According to r²SCAN with semicore states, an O atom (bonded to 3 In and 1 Zn at 2.03 to 2.19 Å) in InGaZnO4 (amorphous, quench rate = 270 K/ps) (defect-free, melt-quenched sample 7) (remark: such values missed their lab check; a learned potential made the glass) has a ¹⁷O NMR quadrupolar coupling parameter C_Q of -1.69 MHz.
According to HSE06 on r²SCAN geometries, an O atom (bonded to 2 In and 1 Zn; 3.41 Å from the defect) at an O vacancy holding one H (charge +1; as H on metal; the missing O was bonded to 2 In, 1 Ga and 1 Zn; nearest metals Zn at 2.0 Å, In at 2.1 Å, Ga at 2.3 Å, In at 2.5 Å and Zn at 3.2 Å) in amorphous InGaZnO_x (In/Ga/Zn molar ratio 3/1/2) (remark: such values missed their lab check; a learned potential made the glass) has a ¹⁷O NMR quadrupolar coupling parameter C_Q of 5.63 MHz.
According to r2SCAN, an O atom (bonded to 1 In, 1 Ga and 2 Zn; 3.28 Å from the defect) at an O vacancy (charge 0; the missing O was bonded to 1 In and 3 Zn; nearest metals In at 1.5 Å, Zn at 1.5 Å, Zn at 2.4 Å, Zn at 2.9 Å and In at 3.5 Å) in amorphous In-Ga-Zn oxide (In:Ga:Zn = 5:1:6) (remark: such values missed their lab check; a learned potential made the glass; it may ionize in a larger cell) has a ¹⁷O NMR quadrupolar coupling parameter C_Q of -3.15 MHz and a quadrupole asymmetry parameter η of 0.46.
At the r2SCAN level, an O atom (bonded to 3 Ga at 1.82 to 2.11 Å) in amorphous InGaZnO_x (In/Ga/Zn molar ratio 1/4/1) (defect-free, melt-quenched sample 2) (remark: such values missed their lab check; a learned potential made the glass) shows a ¹⁷O NMR quadrupolar coupling parameter C_Q of 5.99 MHz and a quadrupole asymmetry parameter η of 0.31.
According to r2SCAN, an O atom (bonded to 3 In and 1 Ga at 1.94 to 2.44 Å) in amorphous In-Ga oxide (In:Ga = 1:1) (defect-free, quenched sample 2) (remark: such values missed their lab check; a learned potential made the glass) has a ¹⁷O NMR quadrupolar coupling parameter C_Q of 3.62 MHz and a quadrupole asymmetry parameter η of 0.88.
At the r2SCAN level, an O atom (bonded to 3 In and 1 Zn; 2.80 Å from the defect) at an O vacancy (charge +2; the missing O was bonded to 2 In and 1 Zn; nearest metals In at 2.0 Å, In at 2.1 Å, Zn at 2.8 Å, Zn at 3.3 Å and Zn at 3.5 Å) in In-Zn-O in the amorphous phase (In:Zn at. ratio 1:1) (remark: such values missed their lab check; a learned potential made the glass) shows a ¹⁷O NMR quadrupolar coupling parameter C_Q of 4.02 MHz and a quadrupole asymmetry parameter η of 0.73.
At the r2SCAN level, an O atom (bonded to 4 In; 3.81 Å from the defect) at an O vacancy holding one H (charge +1; as H on metal; the missing O was bonded to 3 In and 1 Ga; nearest metals Ga at 2.0 Å, In at 2.3 Å, In at 2.4 Å, In at 2.5 Å and In at 2.9 Å) in amorphous InGaZnO_x (In/Ga/Zn molar ratio 3/1/1) (remark: such values missed their lab check; a learned potential made the glass) shows a ¹⁷O NMR quadrupolar coupling parameter C_Q of -2.38 MHz and a quadrupole asymmetry parameter η of 0.36.
According to HSE06 on r²SCAN geometries, an O atom (bonded to 4 In; 2.93 Å from the defect) at interstitial H (charge -1; as a hydroxyl; nearest metals Zn at 2.3 Å, In at 2.6 Å, In at 2.7 Å, In at 3.0 Å and In at 3.0 Å) in amorphous InGaZnO_x (In/Ga/Zn molar ratio 2/1/1) (remark: such values missed their lab check; a learned potential made the glass; it may ionize in a larger cell; metals trap two of the electrons, and in HSE06 such forms are almost never as stable as charge +1) has a ¹⁷O NMR quadrupolar coupling parameter C_Q of -3.22 MHz.